* single Cr adatom at a close-packed step on vicinal Ag(100): transition-state theory on r2SCAN+rVV10 (remark: this method missed its lab check on barriers) rate per path of descending the step by a hop (25 °C) 23 s⁻¹, rate per path of descending the step by a hop (100 °C) 4200 s⁻¹, rate per path of descending the step by a hop (250 °C) 1.5e+06 s⁻¹, rate per path of descending the step by a hop (400 °C) 4.1e+07 s⁻¹